First-principles data

With MACE-MPA-0 (machine-learned potential), we obtain for AuTe2I in Pmma (-1.5% biaxial strain in the (010) plane) an energy relative to the unstrained cell of 1.541 meV/atom and a mean in-plane stress, positive in tension of -0.505 GPa. With WC, we obtain for Sr2ScNbO6 in I4/m (+3% uniaxial strain along [100], other dimensions held) an energy relative to the unstrained cell of 9.057 meV/atom and a uniaxial stress, positive in tension of 7.255 GPa. Calculations on HfZr3O8 in Amm2 (+0.75% biaxial strain in the (001) plane) with DFT (LDA) (remark: doubtful: it includes the strain energy of another functional's geometry) yield an energy relative to the unstrained cell of 13.89 meV/atom. With PET-OMat-S (machine-learned potential), we obtain for orthorhombic manganese iridium tin silicide Mn2Ir2SnSi in Pmn21 (+2% biaxial strain in (001), no Poisson relaxation) an energy relative to the unstrained cell of 7.881 meV/atom and a mean in-plane stress, positive in tension of 3.922 GPa. Calculations on trigonal SnPtS2Se2 in P3m1 (uniaxial ε_[1-100] = +2.4%, ε⊥ = 0) with PBE+D3(BJ) yield an energy relative to the unstrained cell of 5.260 meV/atom and a uniaxial stress, positive in tension of 3.226 GPa. Calculations on monoclinic Ge2Sb2S5 in Cm (ε_[001] = +1.6%, uniaxial) with PET-OMAD-S (machine-learned potential) yield an energy relative to the unstrained cell of 0.719 meV/atom and a uniaxial stress, positive in tension of 0.642 GPa. With DFT-PBE, we obtain for orthorhombic nickel chromium oxide NiCrO4 in Cmcm ((001) plane strained biaxially by +1.6%) (remark: doubtful) an energy relative to the unstrained cell of 3.525 meV/atom and a mean in-plane stress, positive in tension of 2.963 GPa. With PET-MAD-S 1.6 (machine-learned potential), we obtain for tetragonal Ru2Ni intermetallic in P4/nmm ((100) plane strained biaxially by -1%) an energy relative to the unstrained cell of 3.739 meV/atom and a mean in-plane stress, positive in tension of -4.732 GPa. Calculations on rhombohedral aluminum indium gallium oxide Al2InGaO6 in R3 ((0001) plane strained biaxially by +1%) with DFT-PBE yield an energy relative to the unstrained cell of 2.622 meV/atom and a mean in-plane stress, positive in tension of 4.446 GPa. Calculations on hexagonal titanium molybdenum sulfide TiMoS4 in P-6m2 (ε_[1-100] = -1%, uniaxial) with GFN1-xTB (tight binding) (remark: doubtful: it relaxed to a cell whose proportions differ from the given one's by over 8%) yield an energy relative to the unstrained cell of 0.637 meV/atom and a uniaxial stress, positive in tension of -1.219 GPa. With DFT (LDA), we obtain for orthorhombic ZrGeTe4 in Cmc21 (strained +0.75% in shear between [100] and [001]) an energy relative to the unstrained cell of 0.104 meV/atom and a shear stress of 0.157 GPa. Calculations on BAs in P63/mmc (+1.5% uniaxial strain along [11-20]) with GFN1-xTB (tight binding) yield an energy relative to the unstrained cell of 3.939 meV/atom and a uniaxial stress, positive in tension of 4.851 GPa. Calculations on monoclinic Al6Ga2P7N in Cm (strained +4.5% in shear between [001] and [010]) with DFT-r2SCAN (remark: doubtful: it includes the strain energy of another functional's geometry) yield an energy relative to the unstrained cell of 5.564 meV/atom. Calculations on Sc3AlN4 in Pmmm (+1.5% biaxial strain in the (100) plane, other dimensions held) with DFT-r2SCAN yield an energy relative to the unstrained cell of 7.680 meV/atom and a mean in-plane stress, positive in tension of 7.855 GPa. With SevenNet-l3i5 (machine-learned potential), we obtain for monoclinic hafnium tungsten molybdenum nitride HfWMo2N4 in C2/m (+3% biaxial strain in (001), no Poisson relaxation) an energy relative to the unstrained cell of 29.31 meV/atom and a mean in-plane stress, positive in tension of 15.04 GPa. With SevenNet-0+D3(BJ) (machine-learned potential), we obtain for tetragonal hafnium zirconium oxide HfZrO4 in P-4m2 (+1.6% biaxial strain in (001), no Poisson relaxation) an energy relative to the unstrained cell of 9.982 meV/atom and a mean in-plane stress, positive in tension of 8.706 GPa.